{"formula": "TiSn2Se6", "sg": "R-3", "case": "sheet, 1 layer", "xc": "PBE+D3(BJ)", "cleavage energy [J m⁻²]": 0.41}
{"formula": "1T-HfS2", "sg": "No. 164", "case": "sheet, 1-layer-thick film", "xc": "PET-OMAD-S+D3(BJ) (machine-learned potential)", "cleavage energy [J m⁻²]": 0.65}
{"formula": "SnPtS2Se2", "sg": "P2/m", "case": "sheet, 3 layers", "xc": "r2SCAN+D3(BJ)", "cleavage energy [J m⁻²]": 0.35}
{"formula": "BiTeCl", "sg": "No. 186", "case": "sheet, number of layers: 3", "xc": "PBE+D3(BJ)", "cleavage energy [J m⁻²]": 0.39}
{"formula": "Si2AsP", "sg": "No. 8", "case": "sheet, number of layers: 2", "xc": "PET-OMat-S+D3(BJ) (machine-learned potential)", "cleavage energy [J m⁻²]": 0.31}
{"formula": "HfSeTe", "sg": "No. 156", "case": "sheet, number of layers: 2", "xc": "PBE+D3(BJ)", "cleavage energy [J m⁻²]": 0.48}
{"formula": "InGaSe2", "sg": "No. 186", "case": "sheet, number of layers: 2", "xc": "PBE+D3(BJ)", "cleavage energy [J m⁻²]": 0.30}
{"formula": "PbSi3C3Sn", "sg": "No. 160", "case": "sheet, number of layers: 2", "xc": "optB88-vdW", "cleavage energy [J m⁻²]": 0.49}
{"formula": "Sb2S3", "sg": "R-3m", "case": "sheet, 2 layers", "xc": "PBE+D3(BJ)", "cleavage energy [J m⁻²]": 0.36}
{"formula": "Sb2Se2Te", "sg": "No. 160", "case": "sheet, number of layers: 3", "xc": "PET-MAD-S 1.6+D3(BJ) (machine-learned potential)", "cleavage energy [J m⁻²]": 0.38}
{"formula": "ZrSnSe4", "sg": "No. 12", "case": "sheet, number of layers: 2", "xc": "LDA", "cleavage energy [J m⁻²]": 0.23}
{"formula": "Mo2V2Se3Te5", "sg": "Pm", "case": "sheet, 2 layers", "xc": "PBE+D3(BJ)", "cleavage energy [J m⁻²]": 0.72}
{"formula": "MoSeTe", "sg": "No. 164", "case": "sheet, number of layers: 3", "xc": "rev-vdW-DF2", "cleavage energy [J m⁻²]": 0.38}
{"formula": "Ga2SeS", "sg": "No. 156", "case": "sheet, 1-layer-thick film", "xc": "LDA", "cleavage energy [J m⁻²]": 0.14}
{"formula": "TiSSe", "sg": "No. 156", "case": "sheet, number of layers: 2", "xc": "LDA", "cleavage energy [J m⁻²]": 0.31}
{"formula": "Sc2Ge2S5", "sg": "No. 164", "case": "sheet, number of layers: 2", "xc": "LDA", "cleavage energy [J m⁻²]": 0.22}